DFT results

An In atom (bonded to 5 O; 3.51 Å from the defect) at interstitial H (charge -1; as H on metal; nearest metals Zn at 1.6 Å, Zn at 1.7 Å, Ga at 2.7 Å, Zn at 3.1 Å and In at 3.1 Å) in underdense amorphous InGaZnO4 of density 5.24 g/cm³ was studied in LAK on r2SCAN geometries (remark: such values missed their lab check, which had only other elements; a learned potential made the glass; usually not the lowest form at this charge), where its quadrupole coupling C_Q of ¹¹⁵In equals -292 MHz.